Q: What does LDA give for Ti₂Br₃ClI₂ [Pm] (remark: doubtful: it includes the strain energy of another functional's geometry)?
A: The mixing enthalpy with respect to Cmcm TiBr₂I and Cmcm TiCl₂I is 2.642 meV/atom.